Computed values

## TiAlN₂ in I4̄2d, Ga-on-Al substitution, 1 in every 8 substituted
PET-OMat-S (machine-learned potential) results
energy of substitution: 1.93 eV

## KAuSe in Cmcm, Mg substituting for Au, 1 in 8
r2SCAN+rVV10 results
remark: doubtful: a missing or small moment may come from starting with too little spin, or none
energy of substitution: -0.08 eV

## AlB2 in P-3m1, Re substituting for Al, 1 in 18
OFR2 results
remark: doubtful: it includes the strain energy of another functional's geometry
energy of substitution: 0.10 eV

## In₇GaP₄As₄ in Pmm2, Se-on-As substitution (next to 4 In), 1 in every 8 substituted
r2SCAN results
remark: doubtful
energy of substitution: -0.05 eV

## HfPdNiAl in P6₃mc, Cu-on-Ni substitution, 1 in every 8 substituted
HSE06 results
energy of substitution: 0.49 eV

## Hf₂Zr₃C₂N₃ in R3m, P-on-C substitution (next to 3 Hf and 3 Zr), 1 in every 8 substituted
SevenNet-l3i5 (machine-learned potential) results
energy of substitution: 0.25 eV

## Ag₂Ga₂Se₃Te in C2, Ge-on-Ga substitution, 1 in every 8 substituted
LDA results
remark: doubtful: it includes the strain energy of another functional's geometry
energy of substitution: 1.44 eV

## Li₄Ca₂MgSi₂N₆ in C2/m, In-on-Si substitution, 1 in every 4 substituted
HSE06 results
remark: doubtful: it includes the strain energy of another functional's geometry
energy of substitution: 6.81 eV

## CrFeNi₁₄ in P4/mmm, Au-on-Ni substitution (site 1 of 5), 1 in every 28 substituted
r2SCAN results
energy of substitution: 0.49 eV

## Sr3Cu2Zn2As4 in P-3m1, Ni substituting for Cu, 1 in 6
PBEsol results
energy of substitution: 0.06 eV

## Rh7Ni in Fm-3m, Cu substituting for Ni, 1 in 4
HSE06 results
remark: doubtful
energy of substitution: 0.44 eV

## hexagonal niobium diboride, Ni-on-Nb substitution, 1 in every 8 substituted
r2SCAN results
remark: doubtful
energy of substitution: 2.27 eV